DFT results

With DFT (r2SCAN), we obtain for triclinic CuUO2Cl4 (space group P-1, #2) a bulk modulus of 17 GPa.
Calculations on monoclinic MnC4O5N (space group C2/c, #15) with r²SCAN+rVV10 yield a bulk modulus of 11 GPa.
Calculations on orthorhombic Ce8Pt2ZrO20 (space group Cmmm, #65) with DFT (r2SCAN) yield a volume of 13.2 Å³ per atom.
Calculations on orthorhombic CrSiTeO8 (space group C222_1, #20) with r²SCANh yield a calculated band gap of 3.39 eV.
With DFT (r2SCAN), we obtain for tetragonal Y5SiSe4 (space group I4/m, #87) a net moment of 0.00 μB per atom.
With DFT (r2SCAN), we obtain for orthorhombic CoTe3 (space group Pnnm, #58) a shear modulus of 39 GPa and a Young's modulus of 96 GPa.
With r²SCAN+D4, we obtain for monoclinic GaAl2Se3 (space group C2/m, #12) a shear modulus of 15 GPa and a Young's modulus of 37 GPa.
Calculations on the orthorhombic NbCoSi(101) surface (space group Pnma, #62) with RPBE yield an adsorption energy of whole N2 in RPBE of -0.66 eV.